Calculated properties

We ran ωB97X-D3(BJ) on the reactant adduct in the vapor-phase ligand-exchange step RhF6 + Al(CH3)2Cl → RhClF5 + Al(CH3)2F (S = 3/2) and found that its entropy relative to the separated reactants at 298 K and 1 bar is -144.0 J/(mol K), its length of the additional F-Al bond between the two reactants is 1.89 Å, its F-Al MBO (additional reactant–reactant bond) is 0.49, its Hirshfeld partial charge summed over the first reactant's atoms is -0.17 e and its fragment spin population of reactant 1 is 2.01.

When the reactant complex (RC) for the abstraction SnCl4(g) + SiH3(g) → SnCl3(g) + SiH3Cl(g) (total electron spin 1/2) is calculated with ωB97X-D3(BJ), the entropy relative to the separated reactants at 298 K and 1 bar is -134.2 J/(mol K), the length of the additional Sn-Si bond between the two reactants is 2.85 Å, the Sn-Si MBO (additional reactant–reactant bond) is 0.43, the Hirshfeld partial charge summed over the first reactant's atoms is -0.13 e and the fragment spin population of reactant 1 is 0.46.

We ran ωB97X-D3(BJ) on the reactant complex of the gas-phase reaction Al(CH3)3 + Si(OCH3)(OSiH3)3 → Al(OSi(OSiH3)3)(CH3)2 + C2H6 (singlet; second reactant: a molecular model of a methoxy group; surface modeled: silica) and found that its entropy relative to the separated reactants at 298 K and 1 bar is -210.0 J/(mol K) and its Hirshfeld partial charge summed over the first reactant's atoms is -0.25 e.

We ran ωB97X-D3(BJ) on the pre-reactive complex for the silylation reaction TaBr5 + Si2H6 → Ta(SiH3)Br4 + SiH3Br in the gas phase (spin-zero state) and found that its entropy relative to the separated reactants at 298 K and 1 bar is -149.3 J/(mol K), its length of the additional Ta-H bond between the two reactants is 2.07 Å, its Ta-H MBO (additional reactant–reactant bond) is 0.24 and its Hirshfeld partial charge summed over the first reactant's atoms is -0.04 e.

We ran ωB97X-D3(BJ) on the pre-reactive complex for the silylation reaction CuCl + SiH4 → Cu(SiH3) + HCl in the gas phase (spin-zero state) and found that its entropy relative to the separated reactants at 298 K and 1 bar is -101.4 J/(mol K), its length of the additional Cu-H bond between the two reactants is 1.60 Å, its Cu-H MBO (additional reactant–reactant bond) is 0.38 and its Hirshfeld partial charge summed over the first reactant's atoms is -0.11 e.

We ran ωB97X-D3(BJ) on the reactant complex of the gas-phase reaction Hf(N(CH3)2)3Cp + SiH3NHSiH3 → Hf(N(SiH3)2)(N(CH3)2)2Cp + HN(CH3)2 (singlet; second reactant: a molecular model of an imide bridge; surface modeled: silicon nitride) and found that its entropy relative to the separated reactants at 298 K and 1 bar is -191.9 J/(mol K) and its Hirshfeld partial charge summed over the first reactant's atoms is 0.10 e.

When an intermediate of the gas-phase protolysis CoCp2 + HI → CoCpI + CpH (doublet, whose only reacting bonds are the old Co-C and the new H-C) is calculated with ωB97X-D3(BJ), the entropy relative to the separated reactants at 298 K and 1 bar is -140.1 J/(mol K), the Hirshfeld partial charge summed over the first reactant's atoms is 0.58 e and the fragment spin population of reactant 1 is 0.96.

We ran ωB97X-D3(BJ) on the reactant complex (RC) for the abstraction RuF5(g) + SiCl3(g) → RuF4(g) + SiCl3F(g) (quintet) and found that its entropy relative to the separated reactants at 298 K and 1 bar is -164.0 J/(mol K), its length of the additional Ru-Cl bond between the two reactants is 2.48 Å, its Ru-Cl MBO (additional reactant–reactant bond) is 0.55, its Hirshfeld partial charge summed over the first reactant's atoms is -0.22 e and its fragment spin population of reactant 1 is 3.05.

We ran ωB97X-D3(BJ) on the reactant complex of the gas-phase ligand exchange NbBr5 + SiH3N(CH3)2 → Nb(N(CH3)2)Br4 + SiH3Br (singlet) and found that its entropy relative to the separated reactants at 298 K and 1 bar is -199.9 J/(mol K) and its Hirshfeld partial charge summed over the first reactant's atoms is -0.09 e.

We ran ωB97X-D3(BJ) on the product complex of the gas-phase ligand exchange Zn(CH3)2 + AlCl3 → Zn(CH3)Cl + Al(CH3)Cl2 (singlet) and found that its entropy relative to the separated reactants at 298 K and 1 bar is -138.5 J/(mol K), its length of the additional Zn-Cl bond between the two reactants is 2.33 Å, its Zn-Cl MBO (additional reactant–reactant bond) is 0.54 and its Hirshfeld partial charge summed over the first reactant's atoms is 0.12 e.

We ran ωB97X-D3(BJ) on the reactant complex of the gas-phase reaction Si(CH3)3(NHSi(CH3)3) + Si(O)(OSiH3)3 → Si(CH2)(CH3)2(NHSi(CH3)3) + Si(OH)(OSiH3)3 (doublet; second reactant: a molecular model of a non-bridging oxygen, which is an Si-O radical; surface modeled: silica) and found that its entropy relative to the separated reactants at 298 K and 1 bar is -225.8 J/(mol K), its length of the additional N-O bond between the two reactants is 2.16 Å, its N-O MBO (additional reactant–reactant bond) is 0.34, its Hirshfeld partial charge summed over the first reactant's atoms is 0.34 e and its fragment spin population of reactant 1 is 0.54.

We ran ωB97X-D3(BJ) on the reactant complex of the gas-phase abstraction Ru(dmbd)(CO)3 + H → Ru(CH3C(CH2)C(CH2)CH2)(CO)3 + H2 (doublet; dmbd: 2,3-dimethylbutadiene) and found that its entropy relative to the separated reactants at 298 K and 1 bar is -79.4 J/(mol K), its length of the additional Ru-H bond between the two reactants is 1.63 Å, its Ru-H MBO (additional reactant–reactant bond) is 0.81, its Hirshfeld partial charge summed over the first reactant's atoms is 0.11 e and its fragment spin population of reactant 1 is 0.99.